DFT results

the reaction Ir(MeCp)(cod)* + O* → Ir(cod)* + cyclo[C(CH3)(O)CHCHCHCH]* on Ir(211), cod: 1,5-cyclooctadiene / rev-vdW-DF2 (remark: this method missed its lab check; the saddle is only one stage's, and another may be higher; a much lower path may exist; DFT didn't follow the whole path) / barrier height from the separately adsorbed reactants: 2.82 eV
surface reaction Ru(C2H5)Cl3(ads) + H(ads) → RuCl3(ads) + C2H6(ads) on Ru(0001) / RPBE//rev-vdW-DF2 (remark: only an estimate, as no saddle converged; further bonds break past the saddle) / barrier height from the separately adsorbed reactants: 0.69 eV
surface reaction CH3CO(ads) + O(ads) → CH2CO(ads) + OH(ads) on Mo(110) / rev-vdW-DF2 (remark: this method missed its lab check) / barrier height from the separately adsorbed reactants: 1.39 eV
surface reaction CH3OH(ads) + Cl(ads) → CH3O(ads) + HCl(ads) on Rh(211) / r²SCAN+rVV10//rev-vdW-DF2 (remark: the same calculation in rev-vdW-DF2 missed its lab check; freeing the products takes more than this barrier; only an estimate, as no saddle converged; the slab's lower magnetic state isn't used; a reactant or product has no intact minimum) / barrier height from the separately adsorbed reactants: 1.39 eV
the reaction Al(CH3)3Cl* + Cu* → Al(CH3)2Cl* + Cu(CH3)* on Cu(111) / rev-vdW-DF2 (remark: this method missed its lab check; the saddle is only one stage's, and another may be higher; DFT didn't follow the whole path) / barrier height from the separately adsorbed reactants: 0.01 eV